Calculated properties

| Crystal | Space group | Case | Method | Remark | Result | observed |
|---|---|---|---|---|---|---|
| B₆Ba | Pm3̄m | - | optB88-vdW | - | calculated gap between filled and empty levels 0.000 eV | - |
| YCu4Ga8 | C2/m | neutral Cu vacancy, 26-atom cell | r2SCAN meta-GGA | - | mean outward shift of the defect site's first shell of neighbours -0.060 Å; largest shift of a host atom 0.129 Å | - |
| RuTi₃ | P4/mmm | Mg_Ti (14-fold site), 1 in 24 | r2SCAN meta-GGA | - | density of states within about 0.4 eV of the Fermi level 1.040 states/eV per atom | - |
| Au₃Pd₈ | C2/m | Pt_Au (next to 12 Pd), 1 in 9 | DFT (PBEsol) | - | density of states within about 0.4 eV of the Fermi level 1.455 states/eV per atom | - |
| Sc₆SiSn₂ | P6̄2m | (101̄0)-oriented surface, 13.3 Å film | r2SCAN meta-GGA | - | mean distance to the nearest neighbour 2.871 Å; distance between the film's outermost nuclei 11.46 Å; shortest distance between two atoms 2.740 Å | - |
| Ti3Ta | Imm2 | (100) surface, 7.0 Å film | DFT (PBEsol) | - | work function 3.43 eV | - |
| YC₃O₆H₃ | R3m | Br_O (2-fold site), 1 in 12 | DFT (PBEsol) | - | net spin moment of the cell 1 μB; largest spin moment on one atom 0.168 μB | - |
| RuPt12Pd3 | P4/mmm | Co substituting for Pt (site 3 of 5), 1 in 24 | PET-OMat-S (machine-learned potential) | - | substitution energy 0.03 eV | - |
| BiO₆VZn₂ | P1̄ | As_O (site 1 of 6), 1 in 24 | DFT-LDA | - | net spin moment of the cell 1 μB; largest spin moment on one atom 0.663 μB | - |
| LiNaO₂ | P6̄m2 | - | r2SCAN meta-GGA | - | volume 10.8 Å³/atom | - |
| GaIn₃N₆Sc₂ | Pm | neutral In_Sc (site 2 of 2), 24-atom cell, from the pure elements | r²SCAN+D3(BJ)-ATM | - | formation energy 4.44 eV | - |
| As₂Ni₇Ta | I4/mmm | (100)-oriented surface, 3.7 Å film | HSE06 hybrid DFT | - | work function 4.61 eV | - |
| O₆PbRu₂ | P3̄1m | neutral Krᵢ, 27-atom cell | r2SCAN meta-GGA | - | largest shift of a host atom 1.035 Å | - |
| SrCoTeO5 | C2/c | (010) surface, 9.4 Å film | HSE06 hybrid DFT | - | largest spin moment on one atom 2.601 μB | - |
| Cd₄Mg₄S₄SeTe₃ | I4/mmm | - | PET-MAD-S 1.6 (machine-learned potential) | - | shear modulus (Hill average) 32.11 GPa; Young's modulus (Hill average) 82.51 GPa; highest zone-centre vibration of the computed cell 294.0 cm⁻¹; Poisson's ratio (Hill average) 0.285; longitudinal speed of sound in a polycrystal 4.544 km/s; transverse speed of sound in a polycrystal 2.492 km/s | - |
| D019 Fe3Ge | P63/mmc | (10-11) surface, 15.1 Å film | r2SCAN meta-GGA | doubtful | work function 4.05 eV | - |
| AgCoMo₆ | Pm3̄ | Pt_Ag, 1 in 4 | HSE06 hybrid DFT | doubtful | net spin moment of the cell 12.19 μB | - |
| Hg₂Se₄TeZn₃ | Imm2 | (010)-oriented surface, 8.4 Å film | HSE06 hybrid DFT | - | electron affinity 3.99 eV | - |
| O₄Sn₃ | P2₁/c | Ga_Sn (3-fold site), 1 in 12 | DFT-LDA | doubtful: differences from other cells or methods may come from unequal k-meshes, smearings or other settings | largest spin moment on one atom 0.594 μB | - |
| Al₃CuNi₂ | P2₁/m | neutral Al_Ni (site 1 of 2), 24-atom cell | vdW-DF2 | - | density of states within about 0.4 eV of the Fermi level 0.247 states/eV per atom | - |
| Zr2TiSi2 | P4/mbm | (100) surface, 6.8 Å film | PET-OMAD-S (machine-learned potential) | - | surface energy 2.36 J/m2 | - |
| GeI₄Pb | C2/m | two-dimensional (2D) nanosheet, 2 layers | rVV10 | - | calculated smallest direct gap 2.191 eV | - |
| MoCoGa | I4mm | (100) surface, 11.0 Å film | r2SCAN meta-GGA | - | mean distance to the nearest neighbour 2.461 Å; distance between the film's outermost nuclei 9.838 Å; shortest distance between two atoms 2.427 Å | - |
| CaF₄H₂ | Fddd | (010)-oriented surface, 10.1 Å film | PET-MAD-S 1.6 (machine-learned potential) | - | surface energy 0.48 J/m2 | - |
| Ag₂Mg₄Sr | P4₂/mnm | (001)-oriented surface, 6.8 Å film | DFT (PBEsol) | - | calculated band gap 0.00 eV | - |
| cubic Al₃Ti | - | - | r²SCAN+rVV10 | - | density of states within about 0.4 eV of the Fermi level 0.513 states/eV per atom | - |
| AgPS4 | P-1 | neutral Ag vacancy (site 2 of 2), 36-atom cell | HSE06+D3(BJ) | - | calculated gap between filled and empty levels 1.252 eV; net spin moment of the cell 1 μB; largest spin moment on one atom 0.267 μB | - |
| C₂SiZr₄ | P2₁/m | neutral v_Zr (4-fold site), 28-atom cell, from the pure elements | r²SCAN+D3(BJ)-ATM | - | formation energy 6.21 eV | - |
| Ag₂AlY₃ | P3̄m1 | neutral Al_Y (next to 5 Ag, 3 Al and 6 Y), 36-atom cell | DFT (PBEsol) | - | density of states within about 0.4 eV of the Fermi level 0.786 states/eV per atom | - |
| Ir | P6₃/mmc | (0001)-oriented surface, 6.6 Å film | optPBE-vdW | - | work function 5.87 eV | Ir (Fm-3m): work function = 5.27 eV (thermionic) |
| CrV2S4 | P-1 | P substituting for S (5-fold site), 1 in 16 | r2SCAN meta-GGA | doubtful: it includes the strain energy of another functional's geometry | substitution energy 0.71 eV | - |
| Hf₂MoN₂Ti | Amm2 | P_N (next to 4 Hf, 1 Mo and 1 Ti), 1 in 8 | r2SCAN meta-GGA | - | density of states within about 0.4 eV of the Fermi level 0.544 states/eV per atom | - |